Simulation summary

TiMoC (No. 119) (lattice fixed to that of VMoC) was studied in DFT (PBE), where its electronic density of states near the Fermi level (within about 0.2 eV) equals 0.583 states/eV per atom. Within r2SCAN meta-GGA, LaNi2Si2 (I4/mmm) is found to have an electronic density of states near the Fermi level (within about 0.2 eV) of 0.712 states/eV per atom, an intraband plasma frequency ωp (isotropic average) of 4.621 eV, a free-carrier plasma energy in the ab plane of 4.348 eV, an intraband plasma energy for polarisation parallel to the c axis of 5.123 eV, a ⟨ρλ⟩ (orientational average) of 11.86 10⁻¹⁶ Ω m² and a basal-plane ρλ of 12.48 10⁻¹⁶ Ω m². HfZr2CN2 (No. 164) was studied in WC, where its electronic density of states near the Fermi level (within about 0.2 eV) equals 0.284 states/eV per atom. B2 YZn (Pm-3m) was studied in DFT (PBE), where its electronic density of states near the Fermi level (within about 0.2 eV) equals 1.134 states/eV per atom and its ⟨vF⟩ equals 2.942 10⁵ m/s.